formula, space group, functional, shear modulus G [GPa], Young's modulus of elasticity [GPa]
InSI, R3m, r2SCAN+rVV10, 14, 35
Mg2VCO2, I4/mmm, DFT (r2SCAN), 156, 371
KZr11N12, P-3m1, DFT (r2SCAN), 124, 311
CsSiBS4, I-4, DFT (r2SCAN), 8, 20
Cr2SnO4, R-3m, r2SCAN+U, 24, 57
Zn2GeS4, I-4, DFT (r2SCAN), 31, 77
NaCu3O4, Pm-3n, DFT (r2SCAN), 55, 150
Sn2GeTe3, Pnma, DFT (r2SCAN), 12, 30
Ca2Pt6B, Fm-3m, DFT (r2SCAN), 50, 138
BaSrMg2Zn2P4, P-3m1, r2SCAN+rVV10, 45, 109
ReO2, Pbcn, DFT (r2SCAN), 168, 423
Y2Hg9Ge4F24, P-1, r2SCAN+D4, 6, 16
Cs2CdSnTe4, I-42m, r2SCAN+rVV10, 11, 27
Ni2Ga2Ge2O9, P-3c1, r2SCAN+U, 106, 276
CuGaAlF7, Cc, r2SCAN+D4, 29, 68
CaAgI3, R-3, DFT (r2SCAN), 6, 18
Tl2TiW2Se6, P-62m, r2SCAN+rVV10, 34, 86
TbCu3FeTi3O12, R-3, r2SCAN+U, 121, 307
Mg2TaN2, R-3m, r2SCAN+rVV10, 79, 201
Ru3In2Sb5, I-43m, r2SCAN+rVV10, 83, 206
Si2O3Br2, R3, DFT (r2SCAN), 14, 37
YMnC2, Cmcm, DFT (r2SCAN), 118, 289
NiIn2O4, P4122, r2SCAN+U, 52, 142
SrTa2Nb2O6, P4/mmm, DFT (r2SCAN), 124, 313
Be3SiAs2Te2, I-42d, r2SCAN+rVV10, 53, 127
Pb4Hf3TiO12, Pm, DFT (r2SCAN), 62, 161
CaHf2O5, P21/c, DFT (r2SCAN), 110, 277
Na3Mg6Al(PO4)6, R-3c, DFT (r2SCAN), 58, 148
NaAlSi6O(CN2)4N6, P21, DFT (r2SCAN), 32, 82
AgCdSbSe4, I-4, r2SCAN+rVV10, 15, 39
LiMoRuIn, F-43m, r2SCAN+rVV10, 60, 162
NaAlO2, P21/c, DFT-PBEsol, 29, 77